First-principles data

crystal	symmetry	system	functional	remark	result
Sc3Y2N5 (110)	#139	7.1 Å film	GGA-PBE	-	average nearest-neighbor distance 2.239 angstrom; slab thickness between the outermost nuclei 4.843 angstrom; smallest interatomic separation 2.152 angstrom
Bi2O2Te (bismuth oxytelluride)	#139	(101) facet, 7.7 Å film	GGA-PBE	-	average nearest-neighbor distance 2.363 angstrom; slab thickness between the outermost nuclei 5.920 angstrom; smallest interatomic separation 2.170 angstrom
Co2NiCu	I4/mmm	(100) surface, 3.4 Å film	GGA-PBEsol	-	average nearest-neighbor distance 2.333 angstrom; slab thickness between the outermost nuclei 2.119 angstrom; smallest interatomic separation 2.281 angstrom
TiWAl6 (010)	#12	9.5 Å film	GGA-PBE	-	average nearest-neighbor distance 2.667 angstrom; slab thickness between the outermost nuclei 7.753 angstrom; smallest interatomic separation 2.561 angstrom
TaSe2	P63/mmc	sheet, 4 layers	PBE+D3(BJ)	-	average nearest-neighbor distance 2.596 angstrom; vertical height h between the lowest and highest atoms 22.45 angstrom; mean interlayer distance 6.357 angstrom
NaFeAs (sodium iron arsenide)	-	thin film exposing the (100) face, about 14 Å thick (on the ordered crystal's own axes), with Pb for the outermost As	GGA-PBEsol	doubtful	average nearest-neighbor distance 2.547 angstrom; vertical height h between the lowest and highest atoms 12.76 angstrom; distance from a substituted site to the nearest host atom in the film 2.596 angstrom
lautite (CuAsS)	-	(010) facet, 7.5 Å film	GGA-PBEsol	-	average nearest-neighbor distance 2.231 angstrom; slab thickness between the outermost nuclei 5.936 angstrom; smallest interatomic separation 2.189 angstrom
SiO2	C2221	(110) surface, 4.3 Å film	r²SCAN	-	average nearest-neighbor distance 1.622 angstrom; slab thickness between the outermost nuclei 2.231 angstrom; smallest interatomic separation 1.603 angstrom
ordered In0.5Ga0.5N (11-20)	#156	5.1 Å film	GGA-PBE	-	average nearest-neighbor distance 1.960 angstrom; slab thickness between the outermost nuclei 3.656 angstrom; smallest interatomic separation 1.864 angstrom
perovskite yttrium orthochromite (100)	-	11.2 Å film	GGA-PBE	not the ground state	average nearest-neighbor distance 2.008 angstrom; slab thickness between the outermost nuclei 10.15 angstrom; smallest interatomic separation 1.887 angstrom
ε-elemental iron (0001)	-	5.8 Å film	GGA-PBEsol	doubtful	average nearest-neighbor distance 2.330 angstrom; slab thickness between the outermost nuclei 3.720 angstrom; smallest interatomic separation 2.330 angstrom
Cd2STe	P3m1	(11-20) surface, 6.5 Å film	GGA-PBEsol	-	average nearest-neighbor distance 2.545 angstrom; slab thickness between the outermost nuclei 5.011 angstrom; smallest interatomic separation 2.445 angstrom
Pb3SSe2 (100)	#71	6.4 Å film	GGA-PBEsol	-	average nearest-neighbor distance 2.903 angstrom; slab thickness between the outermost nuclei 4.152 angstrom; smallest interatomic separation 2.833 angstrom
Pb3Cd2Te5 (100)	#12	19.2 Å film	GGA-PBEsol	-	average nearest-neighbor distance 2.955 angstrom; slab thickness between the outermost nuclei 18.30 angstrom; smallest interatomic separation 2.731 angstrom
HfTiO4	I-4m2	(100) surface, 7.8 Å film	GGA-PBEsol	-	average nearest-neighbor distance 1.899 angstrom; slab thickness between the outermost nuclei 6.600 angstrom; smallest interatomic separation 1.755 angstrom
HfTiSi4	Amm2	(010) surface, 3.6 Å film	GGA-PBE	-	average nearest-neighbor distance 2.435 angstrom; slab thickness between the outermost nuclei 4.652 angstrom; smallest interatomic separation 2.345 angstrom
ordered W0.5Mo0.5Ge (10-10)	#164	5.4 Å film	GGA-PBEsol	-	average nearest-neighbor distance 2.589 angstrom; slab thickness between the outermost nuclei 4.779 angstrom; smallest interatomic separation 2.577 angstrom
VNbCN (11-20)	#156	7.2 Å film	GGA-PBEsol	-	average nearest-neighbor distance 2.009 angstrom; slab thickness between the outermost nuclei 5.765 angstrom; smallest interatomic separation 1.874 angstrom
CaC2-type lutetium dicarbide (100)	-	3.5 Å film	GGA-PBEsol	-	average nearest-neighbor distance 1.657 angstrom; slab thickness between the outermost nuclei 2.045 angstrom; smallest interatomic separation 1.306 angstrom
KAgBr2 (10-10)	#164	3.7 Å film	r²SCAN	-	average nearest-neighbor distance 2.897 angstrom; slab thickness between the outermost nuclei 1.882 angstrom; smallest interatomic separation 2.806 angstrom
MnFe2Co (110)	#99	5.9 Å film	GGA-PBEsol	-	average nearest-neighbor distance 2.366 angstrom; slab thickness between the outermost nuclei 4.143 angstrom; smallest interatomic separation 2.323 angstrom
L12 AuCu3 (111)	-	4.3 Å film	GGA-PBEsol	-	average nearest-neighbor distance 2.571 angstrom; slab thickness between the outermost nuclei 2.341 angstrom; smallest interatomic separation 2.547 angstrom
InGa2Al3Sb6 (10-10)	#157	13.3 Å film	GGA-PBE	-	average nearest-neighbor distance 2.690 angstrom; slab thickness between the outermost nuclei 11.92 angstrom; smallest interatomic separation 2.639 angstrom
2H-CuInO2	P63/mmc	(11-20) surface, 5.0 Å film	GGA-PBE	-	average nearest-neighbor distance 1.898 angstrom; slab thickness between the outermost nuclei 3.337 angstrom; smallest interatomic separation 1.813 angstrom
InAuNiSn (11-20)	#156	4.2 Å film	GGA-PBE	-	average nearest-neighbor distance 2.585 angstrom; slab thickness between the outermost nuclei 3.163 angstrom; smallest interatomic separation 2.572 angstrom
I-copper tungsten sulfide	-	two-dimensional (2D) nanosheet, 3 layers	PBE+D3(BJ)	-	average nearest-neighbor distance 2.261 angstrom; vertical height h between the lowest and highest atoms 12.45 angstrom; mean interlayer distance 4.919 angstrom
Al2CS (11-20)	#160	8.5 Å film	GGA-PBEsol	-	average nearest-neighbor distance 1.961 angstrom; slab thickness between the outermost nuclei 7.400 angstrom; smallest interatomic separation 1.713 angstrom
ordered Mg0.5Zn0.5Br2	#12	two-dimensional (2D) nanosheet, 1 layer	PBE+D3(BJ)	-	average nearest-neighbor distance 2.644 angstrom; vertical height h between the lowest and highest atoms 3.034 angstrom; a-axis length 3.778 angstrom; b 6.548 angstrom
RhPtO4 (010)	#65	12.8 Å film	GGA-PBEsol	-	average nearest-neighbor distance 1.958 angstrom; slab thickness between the outermost nuclei 12.09 angstrom; smallest interatomic separation 1.917 angstrom
C54 TiSi2	Fddd	(001) surface, 4.3 Å film	GGA-PBEsol	-	average nearest-neighbor distance 2.470 angstrom; slab thickness between the outermost nuclei 2.207 angstrom; smallest interatomic separation 2.441 angstrom
orthorhombic platinum monosilicide (001)	-	11.9 Å film	GGA-PBEsol	-	average nearest-neighbor distance 2.405 angstrom; slab thickness between the outermost nuclei 10.80 angstrom; smallest interatomic separation 2.368 angstrom
ordered Ge0.5Si0.5O2 (100)	#31	8.3 Å film	GGA-PBEsol	-	average nearest-neighbor distance 1.753 angstrom; slab thickness between the outermost nuclei 7.545 angstrom; smallest interatomic separation 1.659 angstrom